First-principles data

1. α-cristobalite SiO2(101) with a single-silanol density of 4.9 nm⁻², band of the O-H stretch of OH bonded to Hf (the highest in wavenumber of 3 such; one mode per cell) at the reacting site before the step Hf-O-H* + SiH(NMe2)3 → Hf-O-SiH(NMe2)2* + HNMe2 (earlier: HfCl4 binds at O-H and loses Cl as HCl, then H2O replaces the grafted group's Cl with OH, releasing HCl (three times)), supercell cross-section 1.6 nm²: DFT (PBEsol) (remark: not checked against measurements) integrated IR absorption intensity per cell, polarised along the surface normal 110 km/mol